Computed values

r2SCAN+rVV10 gives the W(110)/wz-AlN(0001)/W(110) heterostructure under short-circuit conditions (single-domain film of 8 cation layers, sharp interfaces, bcc W electrodes strained to the film lattice) (remark: not checked against measurements) an out-of-plane polarization ratio P_mid-film/P_bulk of 102 %.
r2SCAN+rVV10 gives a short-circuited NbN(111)/Al0.75Y0.25N(0001)/NbN(111) capacitor with a wurtzite film and Nb-terminated electrodes (8 cation layers thick, ordered alloy with minority cations in zigzag chains, rock-salt NbN strained to match the film, abrupt interfaces, single domain) (remark: not checked against measurements; the electrode is strained by up to 7.4%; an electrode reconstructed) an out-of-plane polarization ratio P_mid-film/P_bulk of 100 %.
r2SCAN+rVV10 predicts that (0001)-oriented wurtzite AlN between short-circuited (110)-oriented NiAl electrodes (8 cation layers thick, CsCl-type NiAl strained to match the film, abrupt interfaces, single domain) (remark: not checked against measurements; the electrode is strained by up to 6.0%) has an out-of-plane polarization ratio P_mid-film/P_bulk of 101 %.
r2SCAN+rVV10 gives an orthorhombic (Pca2_1) Hf0.5Zr0.5O2(111) ferroelectric capacitor with N-terminated MoN(0001) electrodes at zero bias (tFE = 6 cation layers, ordered alloy, MoN (NiAs type) strained to match the FE, single domain, abrupt electrode/FE interfaces, P = 0 for cubic fluorite) (remark: not checked against measurements; the electrode is strained by up to 5.4%; an electrode reconstructed) an out-of-plane polarization ratio P_mid-film/P_bulk of 84 %.
r2SCAN+rVV10 predicts that a short-circuited ZrN(111)/GaN(0001)/ZrN(111) capacitor with a wurtzite film and Zr-terminated electrodes (single-domain film of 8 cation layers, sharp interfaces, rocksalt ZrN electrodes strained to the film lattice) (remark: not checked against measurements; carriers spilled into the film in r2SCAN+rVV10, so barriers and fields reflect a pinned band edge, not the interface) has an out-of-plane polarization ratio P_mid-film/P_bulk of 103 %.
r2SCAN+rVV10 predicts that a polar tetragonal (P4mm) BaTiO3(001) slab between the (001) faces of two short-circuited platinum electrodes (9 cation planes thick, ending in BaO, fcc Pt strained to fit the film, abrupt single-domain model) (remark: not checked against measurements; the film is so thin that its interfaces distort its middle) has an out-of-plane polarization ratio P_mid-film/P_bulk of 120 %.
r2SCAN+rVV10 gives a metal-ferroelectric-metal stack of (001)-oriented Pca2_1 Hf0.5Zr0.5O2 and Si-terminated CoSi2(001) at zero bias (12-cation-layer single-domain film, chemically ordered alloy, fluorite-type CoSi2 electrodes strained to match it, atomically abrupt interfaces, cubic fluorite as the polarization reference) (remark: not checked against measurements; the electrode is strained by up to 5.1%) an out-of-plane polarization ratio P_mid-film/P_bulk of 100 %.
r2SCAN+rVV10 predicts that a short-circuited TiN(111)/Ga0.67Sc0.33N(0001)/TiN(111) capacitor with a wurtzite film and N-terminated electrodes (8 cation layers thick, ordered alloy with minority cations in zigzag chains, rock-salt TiN strained to match the film, abrupt interfaces, single domain) (remark: not checked against measurements) has an out-of-plane polarization ratio P_mid-film/P_bulk of 97 %.
r2SCAN+rVV10 predicts that a shorted capacitor of wurtzite Al0.67Sc0.33N (0001) between Pt(111) electrodes (8 cation planes thick, ordered alloy with zigzag chains of the rarer cation, fcc Pt strained to fit the film, abrupt single-domain model, with 1/3 N removed and 1/3 O added for each outermost cation at its top interface, polarized away from the top interface) (remark: not checked against measurements) has an out-of-plane polarization ratio P_mid-film/P_bulk of 101 %.
r2SCAN+rVV10 gives a shorted capacitor of polar (Pca21) HfO2 (001) between RhAl(110) electrodes (8 cation planes thick, CsCl-type RhAl strained to fit the film, abrupt single-domain model, polarization counted from cubic fluorite) (remark: not checked against measurements) an out-of-plane polarization ratio P_mid-film/P_bulk of 110 %.
r2SCAN+rVV10 gives a shorted capacitor of tetragonal (P4mm) BaTiO3 (001) between Ag(001) electrodes (16 cation planes thick, ending in TiO2 below and BaO above, fcc Ag strained to fit the film, abrupt single-domain model, polarized toward the top interface) (remark: not checked against measurements; carriers spilled into the film in r2SCAN+rVV10, so barriers and fields reflect a pinned band edge, not the interface) an out-of-plane polarization ratio P_mid-film/P_bulk of 99 %.
r2SCAN+rVV10 predicts that a shorted capacitor of tetragonal (P4mm) PbTiO3 (001) between SrO-ended SrRuO3(001) electrodes (17 cation planes thick, ending in TiO2, cubic perovskite SrRuO3 strained to fit the film, abrupt single-domain model, with Sn in place of all the outermost cations at its top interface, polarized toward the top interface) (remark: not checked against measurements; a band edge is near the Fermi level in r2SCAN+rVV10, so carriers may spill into the film) has an out-of-plane polarization ratio P_mid-film/P_bulk of 40 %.